tetragonal (P4mm) BaTiO₃(001) sandwiched between RuO₂-terminated SrRuO₃(001) electrodes under short-circuit conditions, 17 cation planes thick, ending in BaO, cubic perovskite SrRuO3 strained to fit the film, abrupt single-domain model, with Pb in place of all the outermost cations at its top interface, polarized away from the top interface, at the interface that the polarization points toward by r2SCAN+rVV10 (remark: not checked against measurements) -> areal density of contacts from the film's O to the electrode's Ru 6.4 per nm², shortest length of contacts from the film's O to the electrode's Ru 2.06 Å, mean length of contacts from the film's O to the electrode's Ru 2.06 Å, areal density of contacts from the film's Ba to the electrode's O 25.4 per nm², shortest length of contacts from the film's Ba to the electrode's O 2.80 Å, mean length of contacts from the film's Ba to the electrode's O 2.80 Å
ferroelectric o-phase (Pca21) Hf₀.₅Zr₀.₅O₂ (111) layer between two grounded Ru (0001) contacts, 6 cation planes thick, ordered alloy, at +2% biaxial strain, hcp Ru strained to fit the film, abrupt single-domain model, polarization counted from cubic fluorite, at the interface that the polarization points toward by r2SCAN+rVV10 (remark: not checked against measurements) -> areal density of contacts from the film's O to the electrode's Ru 6.4 per nm², shortest length of contacts from the film's O to the electrode's Ru 2.03 Å, mean length of contacts from the film's O to the electrode's Ru 2.07 Å, areal density of contacts from the film's Zr to the electrode's Ru 17.0 per nm², shortest length of contacts from the film's Zr to the electrode's Ru 2.93 Å, mean length of contacts from the film's Zr to the electrode's Ru 3.39 Å
MFM capacitor of tetragonal (P4mm) BaTiO₃ (001) with its Ru-terminated RuAl(001) top and bottom electrodes shorted, 16 cation planes thick, ending in TiO2 below and BaO above, CsCl-type RuAl strained to fit the film, abrupt single-domain model, polarized away from the top interface, at the interface that the polarization points away from by r2SCAN+rVV10 (remark: not checked against measurements; the electrode is strained by up to 5.9%) -> areal density of contacts from the film's O to the electrode's Ru 6.4 per nm², shortest length of contacts from the film's O to the electrode's Ru 2.03 Å, mean length of contacts from the film's O to the electrode's Ru 2.03 Å, areal density of contacts from the film's Ba to the electrode's Ru 31.8 per nm², shortest length of contacts from the film's Ba to the electrode's Ru 2.74 Å, mean length of contacts from the film's Ba to the electrode's Ru 3.49 Å
ferroelectric o-phase (Pca21) HfO₂ (111) layer between two grounded Ru (0001) contacts, 6 cation planes thick, hcp Ru strained to fit the film, abrupt single-domain model, polarization counted from cubic fluorite, at the interface that the polarization points toward by r2SCAN+rVV10 (remark: not checked against measurements) -> areal density of contacts from the film's O to the electrode's Ru 6.7 per nm², shortest length of contacts from the film's O to the electrode's Ru 2.05 Å, mean length of contacts from the film's O to the electrode's Ru 2.09 Å, areal density of contacts from the film's Hf to the electrode's Ru 31.2 per nm², shortest length of contacts from the film's Hf to the electrode's Ru 2.96 Å, mean length of contacts from the film's Hf to the electrode's Ru 3.35 Å